Simulation summary

[HSE06 hybrid DFT] C24H32N6NiO12 (#2): computed band gap = 4.2 eV
[r2SCAN meta-GGA] Eu2TlIn3 (P3m1): mean Bader basin volume (Eu) = 22.6 Å³, mean Bader basin volume (Tl) = 33.5 Å³, mean Bader basin volume (In) = 30.9 Å³
[r2SCAN meta-GGA] Cu6InO8Cl (#225) (remark: metallic, and in good metals electrons carry most of the heat): bulk over shear modulus = 3.05, longitudinal sound speed = 6.38 km/s, transverse sound speed = 3.05 km/s, mean sound speed = 3.43 km/s, Debye temperature = 448 K, minimum lattice thermal conductivity = 1.3 W/(m K)
[r2SCAN meta-GGA] Y2Mo4Ga3C3 (#15): volume = 15 Å³/atom